Q: What does MS-B86bl give for tetragonal ScZrCu2 [P4mm]?
A: The theoretical band gap is 0.00 eV.

Task: estimate the HSE result for rhombohedral CaPbTe2 [R-3m].
Answer: theoretical band gap 2.04 eV